DFT results

Task: estimate the r2SCAN+rVV10//rev-vdW-DF2 result for the reaction O2* → 2 O* on Ir(111) precovered with 3.1 acac per nm² (1.61 nm² cell, acac: acetylacetonate) (remark: the same calculation in rev-vdW-DF2 missed its lab check on clean surfaces' barriers; the layer has a lower arrangement that the search missed; the barrier may be far too high, as the path may not begin at the reactant's lowest pose; counts from the reactant's rearranged layer; the top may be too high, as its layer is in a higher form than the reactant's; the search may have missed a lower arrangement of the layer; the clean surface's cell may differ in width).
Answer: coverage-induced shift of the transition-state energy from its clean-surface value, both relative to the gas phase 0.21 eV

Task: estimate the HSE06 ΔSCF on r2SCAN geometries result for the (F_{N} + F_{N}) complex in gallium nitride (GaN) (charge +2, atom: F with 3 Ga at 2.05 to 2.15 Å and 1 F at 2.53 Å, part of the defect) (remark: such values missed their lab check, which had only other elements).
Answer: F 1s binding energy minus that of fluorine substituting for nitrogen in charge state +2 -0.31 eV

Q: What does r2SCAN+rVV10 give for an unsupported 4-cation-layer slab model of the rutile (P42/mnm) TiO2 (110) surface (2 added O per 38 Å² on each face, bound as peroxide, 2×1 supercell) (remark: not checked against measurements; rough)?
A: The triplet–singlet energy difference (positive when the singlet is lower) is 2.9 eV.

Q: What does r2SCAN give for an O atom (bonded to 3 In; 3.65 Å from the defect) at an O vacancy (charge +2; the missing O was bonded to 4 In; nearest metals In at 2.1 Å, In at 2.3 Å, In at 2.6 Å, In at 2.7 Å and Zn at 3.0 Å) in amorphous InZnO_x (In/Zn = 1/1) (remark: such values missed their lab check; a learned potential made the glass; includes a lasting rearrangement of the glass)?
A: The C_Q (e²qQ/h) of ¹⁷O is 5.87 MHz and the quadrupolar asymmetry is 0.28.

Task: estimate the transition-state theory on r2SCAN+rVV10 result for the reaction Mo(cht)(CO)3 → Mo(cht)(CO)2* + CO (Mo(cht)(CO)3 = tricarbonyl(cycloheptatriene)molybdenum) at a full inhibitor layer of acetic acid (bound by AcOH + NH2* → C2H3O2* + NH3; 4.3 per nm²), less one molecule per cell, on amorphous Si3N4 with 4.3 NH2 and 4.3 NH per nm² (1.16 nm² cell, gas at 10 Pa) (remark: not checked against measurements; its edge-sharing tetrahedra may be unusually reactive; one patch of a glass that a learned potential made; the slab has a lower form; with estimated vibrations).
Answer: log10 of net reaction events per site per second at 150 °C, disregarding competing reactions -12.0, log10 of net reaction events per site per second at 250 °C, disregarding competing reactions -10.0 and log10 of net reaction events per site per second at 350 °C, disregarding competing reactions -8.6

Q: What does HSE06 on r2SCAN geometries give for an O atom (bonded to 4 In; 3.36 Å from the defect) at interstitial H (charge -1; as a hydroxyl; nearest metals Zn at 2.4 Å, Ga at 2.9 Å, In at 2.9 Å, In at 2.9 Å and In at 3.0 Å) in amorphous indium gallium zinc oxide with an atomic ratio of In:Ga:Zn = 2:1:1 (remark: such values missed their lab check; a learned potential made the glass; it may ionize in a larger cell; metals trap two of the electrons, and in HSE06 such forms are almost never as stable as charge +1)?
A: The C_Q (e²qQ/h) of ¹⁷O is 2.30 MHz.

Q: What does r2SCAN with half a core hole give for an O atom (neighbours Zn at 1.94 Å (which has 4 O), Zn at 1.94 Å (4 O), Zn at 1.94 Å (4 O), Zn at 2.27 Å (5 O)) in amorphous indium gallium zinc oxide with an atomic ratio of In:Ga:Zn = 1:1:4 (melt-quench model no. 3, without defects, 1 eV smearing, energy calibration from the experimental ZnO peak position) (remark: such values missed their lab check; a learned potential made the glass)?
A: The E_onset (O K-edge, σ = 0.25 Mb) is 531.44 eV, the normalized first moment of the O K-edge XAS spectrum over 528–548 eV is 538.77 eV, the oxygen K-edge absorption peak energy (1st of 3 peaks) is 533.6 eV, the absorption peak position E_peak at the O K edge (peak 2 of 3) is 537.0 eV and the O K-edge absorption peak energy (3rd of 3 peaks) is 540.3 eV.

Task: estimate the r2SCAN+rVV10 result for the reaction O-H* + Hf(MeCp)2Me(OMe) → O-Hf(MeCp)2(OMe)* + CH4 (Hf(MeCp)2Me(OMe) = methoxo(methyl)bis(methylcyclopentadienyl)hafnium) at a full inhibitor layer of acetylacetone (enol) (bound by Hacac + OH* → C5H7O2* + H2O; 3.3 per nm²), less one molecule per cell, on a-HfO2 (6.7 OH/nm²) (1.19 nm² periodic slab model) (remark: an unconfirmed saddle; one patch of a glass that a learned potential made).
Answer: Bader partial charge on the reacting O atom in the transition-state structure -1.30 e, Bader partial charge on the reacting H atom in the transition-state structure 0.50 e, Bader partial charge on the reacting Hf atom in the transition-state structure 2.38 e and Bader partial charge on the reacting C atom in the transition-state structure -0.44 e

Q: What does r2SCAN give for the (C_{Si} + Li_{i}) complex in low quartz (silica) (charge state -1) (remark: such values missed their lab check)?
A: The Si 2p binding energy shift relative to defect-free bulk in the initial-state approximation (single atom 3.2 Å from the defect centre) is -0.52 eV, the Si 2p binding energy shift relative to defect-free bulk in the initial-state approximation (single atom 3.3 Å from the defect centre) is -2.17 eV, the O 1s binding energy shift relative to defect-free bulk in the initial-state approximation (single atom 3.5 Å from the defect centre) is -1.29 eV, the initial-state O 1s core-level binding-energy shift relative to the perfect crystal (single atom 3.6 Å from the defect center, lower value of the 2 inequivalent sites at that distance) is -0.75 eV, the initial-state O 1s core-level binding energy shift relative to the pristine crystal for an atom 3.6 Å from the defect center (higher value of 2 inequivalent site types at that distance) is -0.67 eV and the O 1s binding energy shift relative to defect-free bulk in the initial-state approximation (single atom 3.7 Å from the defect centre) is -1.20 eV.

Task: estimate the ωB97M-V/SMD//B3LYP-D4 with no outer waters result for the aqueous conversion of [Ru(C10H12N2O8)(H2O)]⁻ (octahedral, doublet, ligand bound by 2 amine N and 3 carboxyl O) to [Ru(C10H12N2O8)(H2O)2]⁻ (octahedral, doublet, ligand bound by 2 amine N and 2 carboxyl O) (balanced by liquid water; ligand, in any protonation state: ethylenediaminetetraacetate) (remark: not checked against measurements).
Answer: ΔG⦵ at 25 °C 32.7 kJ mol⁻¹

Q: What does PBE0-D3(BJ)//ωB97X-D3(BJ) give for the reaction Pd(CO)2(g) + e⁻ → Pd(CO)⁻(g) + CO(g) (remark: not checked against measurements)?
A: The minimum energy thermochemically required for the reaction at 0 K is 0.97 eV.

Task: estimate the scalar-relativistic CCSD(T) result for an isolated system of one neutral fluorine atom and one neutral scandium atom (lowest-energy state found, zero impact parameter, as a function of c.m. collision energy) (remark: not checked against measurements).
Answer: turning-point distance for a collision energy of 1 eV 1.315 Å, turning-point distance for a collision energy of 3 eV 1.273 Å, turning-point distance for a collision energy of 10 eV 1.166 Å, turning-point distance for a collision energy of 30 eV 0.991 Å, turning-point distance for a collision energy of 100 eV 0.761 Å and turning-point distance for a collision energy of 300 eV 0.573 Å

Q: What does PBE0-D3(BJ)//ωB97X-D3(BJ) give for the gas-phase dissociative ionization e⁻ + C2H3Cl → CHClCH + H⁺ + 2 e⁻ (parent molecule: chloroethylene)?
A: The minimum energy thermochemically required for the reaction at 0 K is 18.27 eV.

Task: estimate the harmonic transition-state theory on RPBE//rev-vdW-DF2 result for the reaction Si(CH3)3(N(C(CH3)(NCH3))(CH3))* → Si(CH3)2(N(C(CH3)(NCH3))(CH3))* + CH3* on Ru(0001) (remark: the reactant is unbound in this method, so this means little).
Answer: base-10 logarithm of the forward reaction rate constant in s⁻¹ at 200 °C 3.7, base-10 logarithm of the forward reaction rate constant in s⁻¹ at 300 °C 5.2 and base-10 logarithm of the forward reaction rate constant in s⁻¹ at 400 °C 6.2

Task: estimate the PBEsol ΔSCF on r2SCAN+rVV10 geometries result for a C atom (bonded to O and 2 C, and to W of the surface) of intact adsorbed acetylacetone (enol) on uncovered (110) face of tungsten (adsorbate coverage of 0.88 per nm²) (remark: its lab check passed, but had no case like this).
Answer: C 1s XPS peak position on a Fermi-referenced binding-energy scale calibrated with one measured line 286.12 eV

Q: What does optB88-vdW//rev-vdW-DF2 give for the reaction Ti(CH3CH(CH2)CH3)(N(CH3)2)2Cl* → Ti(CH3C(CH2)CH3)(N(CH3)2)2Cl* + H* on Al-terminated Al3Ti(110) (remark: the same calculation in rev-vdW-DF2 missed its lab check; further bonds break past the saddle)?
A: The activation energy from the adsorbed reactant is 1.10 eV.

Task: estimate the PW6B95-D3(BJ)//ωB97X-D3(BJ) result for the product complex of the gas-phase ligand exchange Pt(acac)2 + AlH3 → PtH(acac) + AlH2(acac) (singlet; acac: acetylacetonate) (remark: not checked against measurements).
Answer: H(298 K) − ΣH(free reactants, 298 K) -193.0 kJ mol⁻¹

Q: What does PBE0-D3(BJ)/SMD//B3LYP-D4 give for the aqueous reaction SiH(NH2)2(NHSiH3) + H3PO4 → SiH3(NH2) + P(O)(OH)2(OSiH(NH2)2) (undissociated molecules at 1 mol/L in pure water, no explicit solvent) (remark: checked against only a few measurements)?
A: The ΔG at 25 °C is -60.4 kJ mol⁻¹.

Q: What does HSE06 on r2SCAN geometries give for an In atom (bonded to 5 O at 2.07 to 2.25 Å) in amorphous indium gallium zinc oxide with an atomic ratio of In:Ga:Zn = 1:1:2 (sample 6, generated by quenching, no defect introduced) (remark: such values missed their lab check, which had only other elements; a learned potential made the glass; the sign means little, as η is near 1)?
A: The ¹¹⁵In quadrupolar coupling constant C_Q is 223 MHz.

Task: estimate the r2SCAN result for an O atom (bonded to 1 In and 2 Ga; 2.77 Å from the defect) at interstitial H (charge +1; as a hydroxyl; nearest metals Ga at 2.4 Å, In at 2.5 Å, In at 2.7 Å, In at 2.9 Å and In at 3.0 Å) in amorphous InGaZnO4 (remark: not checked against measurements; a learned potential made the glass; without the cell's charged background, about 0.2 eV higher per unit of positive charge; with the core hole its sign may differ).
Answer: O 1s binding energy shift in the initial-state approximation, relative to the O mean in the pristine film 0.12 eV and O 1s binding energy shift in the initial-state approximation, relative to the same atom without the defect 0.00 eV

Q: What does r2SCAN-D4//ωB97X-D3(BJ) give for the gas-phase dissociative ionization e⁻ + OiPr → iPr⁺ + O + 2 e⁻ (parent molecule: isopropoxyl radical) (remark: not checked against measurements)?
A: The minimum energy thermochemically required for the reaction at 0 K is 11.34 eV.

Task: estimate the PBE0-D3(BJ)//ωB97X-D3(BJ) result for the reaction Si(SiH3)2(g) + e⁻ → Si(SiH3)⁻(g) + SiH3(g) (remark: not checked against measurements).
Answer: minimum energy thermochemically required for the reaction at 0 K 0.81 eV

Q: What does transition-state theory on rev-vdW-DF2//r2SCAN+rVV10 give for the reaction Mo(CO)5* + H2 → Mo(CO)5(H2) (which leaves the surface) on amorphous MoO3 with 4.1 OH per nm² (a model of molybdenum's native oxide), carrying the product of Mo(CO)6 → Mo(CO)5* + CO (1.46 nm² supercell, gas pressure 10 Pa) (remark: not checked against measurements; from a constrained structure, not a true saddle; one patch of a glass that a learned potential made; the precursor's own reaction is doubtful; with estimated vibrations)?
A: The Ea(from adsorbed state, 250 °C) in the Arrhenius rate law is 0.74 eV, the log10 of the rate constant from the adsorbed state in s⁻¹ at 250 °C is 5.2 and the log10 γ (γ = reaction probability per collision) at 250 °C is -7.9.

Task: estimate the scalar-relativistic Hartree-Fock result for an isolated pair of neutral Zn and Sb atoms (lowest electronic state found, classical scattering by the repulsive part of the potential, by centre-of-mass energy) (remark: not checked against measurements).
Answer: σm at 100 eV 4.48 Å², σm at 300 eV 2.87 Å², σm at 1000 eV 1.59 Å² and σm at 3000 eV 0.833 Å²

Q: What does transition-state theory on r2SCAN+rVV10 (no better than guessing on published processes) give for the initial uptake of (2,4-dimethylpentadienyl)(ethylcyclopentadienyl)ruthenium after the inhibitor aniline (100 Pa; a layer with a one-molecule gap in each cell wherever it stays) on bare Ru(0001) versus amorphous SiO2 with 4.1 OH per nm² (precursor at 10 Pa) (remark: this method missed its lab check on sticking probabilities; first steps on ideal surfaces, not a film's selectivity; one patch of a glass that a learned potential made; the limits are for a further step that takes 1 s or no time; the slab has a lower form; this approach missed its lab check on selectivity; uptake on Ru(0001) may be too high; uptake on SiO2 is rough)?
A: The lower limit of the common logarithm of the Ru(0001)-to-SiO2 uptake-rate ratio at 150 °C is 0.0 and the upper limit of the common logarithm of the uptake rate on Ru(0001) divided by that on SiO2, 150 °C is 7.8.

Task: estimate the binary-encounter-Bethe (BEB) theory on Hartree-Fock orbitals with an ωB97M-V threshold result for gaseous B(SiH3)3 (name: tris(silyl)borane) (remark: not checked against measurements).
Answer: maximum of the total ionization cross section σ_ion(E) for electron collisions 15.4 Å² and incident electron energy at maximum ionization cross section 60 eV

Q: What does transition-state theory on HSE06-D3(BJ)//r2SCAN+rVV10 give for the etch step (*Si)2(*SiH)Si(NH2) + HF(g) → (*Si)2SiF(NH2) + *SiH2 (HF breaking the Si-Si dimer bond) on Si(100)-(2×1) surface with one NH2 and one H per dimer (all NH2 on the same side of the dimer row) (lateral cell size: 1.18 nm²) (remark: r2SCAN+rVV10 missed its lab check on barriers; a higher saddle may lie on the way)?
A: The log10 reaction rate (s⁻¹ per free site, from gas, 1 Torr, 250 °C) is -7.2, the log10 reaction rate (s⁻¹ per free site, from gas, 1 Torr, 600 °C) is -2.8, the base-10 logarithm of the first-order rate constant in s⁻¹ for reaction of the adsorbed reactant at 25 °C is -16.6, the base-10 logarithm of the first-order rate constant in s⁻¹ for reaction of the adsorbed reactant at 250 °C is -3.6 and the base-10 logarithm of the first-order rate constant in s⁻¹ for reaction of the adsorbed reactant at 600 °C is 3.4.

Task: estimate the RPBE//rev-vdW-DF2 result for the reaction CH2C* → CH2* + C* on the Si-terminated tetragonal WSi2(112) surface (remark: the surface itself rearranges; the saddle has no imaginary mode on a rigid slab; the saddle is mainly another motion than the bond's breaking).
Answer: activation energy from the adsorbed reactant 1.19 eV

Q: What does LAK give for Sr3Sn5 (space group Cmcm) (r2SCAN-relaxed structure, b < a < c)?
A: The resistivity–mean free path product for transport along a, constant-λ approximation is 47.1 ×10⁻¹⁶ Ω m², the resistivity–mean free path product for transport along b, constant-λ approximation is 28.4 ×10⁻¹⁶ Ω m², the ρ₀λ product along c (constant mean free path approximation) is 27.6 ×10⁻¹⁶ Ω m² and the ρλ product (constant mean free path, from the direction-averaged conductivity) is 32.4 ×10⁻¹⁶ Ω m².

Task: estimate the PBEsol result for wurtzite AlN co-doped with Be (12.5% of cation sites) and Hf (12.5% of cation sites) (zero stress, one Al36Be6Hf6N48 special quasirandom structure (SQS)) (remark: not checked against measurements).
Answer: lattice parameter a 3.160 Å and cell length c 4.906 Å

Task: estimate the scalar-relativistic r2SCAN result for an isolated pair of neutral S and Ni atoms (lowest electronic state found, spin-unrestricted).
Answer: ⟨S²⟩ at 1.8 Å 2.01

Task: estimate the r2SCAN result for an Au_{Zn} center in zinc oxide (ZnO) (charge state -1) (remark: such values missed their lab check).
Answer: mean initial-state O 1s binding energy shift of 2 atoms at 2.1 Å from the defect centre, relative to the pristine crystal -0.21 eV, mean initial-state O 1s binding energy shift of 2 atoms at 2.7 Å from the defect centre, relative to the pristine crystal -1.21 eV, O 1s binding energy shift relative to defect-free bulk in the initial-state approximation (single atom 3.0 Å from the defect centre) -0.39 eV and O 1s binding energy shift relative to defect-free bulk in the initial-state approximation (single atom 3.1 Å from the defect centre) -0.35 eV